Simulation summary

r2SCAN gives monoclinic C3Nb2Zr2 in C2/m a ρ of 6.95 g/cm3, an energy above the convex hull of competing phases of -7 meV per atom, a cohesive energy of 7.56 eV/atom and a density of states at the Fermi level of 0.30 per eV per atom.

r2SCAN gives hexagonal Co2Fe3Sc in P6/mmm a shear elastic modulus of 68 GPa and a tensile modulus of 178 GPa.

r2SCAN+rVV10 gives orthorhombic As2SeY2Zn in Pnma a heat of formation of -1.38 eV/atom.

r2SCAN+rVV10 predicts that triclinic LiAl(CO3)2·10H2O in P-1 has a compression modulus of 21 GPa.

r2SCAN+U gives triclinic BInMnO5 in P-1 a calculated band gap of 2.09 eV.

HSE06 gives tetragonal CeCl7Re in P42/mmc a heat of formation of -1.39 eV/atom.

PBEsol gives trigonal Fe8Nb3Zr in P3m1 a heat of formation of -0.19 eV/atom.

r2SCAN gives the hexagonal CPt3Zr5(21-32) surface in P63/mcm (remark: perhaps lowered by a distortion) a γ_surf of 1.94 J/m².

r2SCAN+rVV10 predicts that the orthorhombic As2Au2BaSr(211) surface in Pnnm has a γ_surf of 0.79 J/m².

r2SCAN gives monoclinic CNb2S4Sr3 in P2/m a mean atomic volume of 22.8 Å³/atom.

r2SCAN+U gives monoclinic GeMoO6Ti in Pc a ρ of 5.52 g/cm3 and an energy above the convex hull of competing phases of 31 meV per atom.

r2SCAN gives the orthorhombic IrMn2(021) surface in Cmcm a work function φ of 3.74 eV.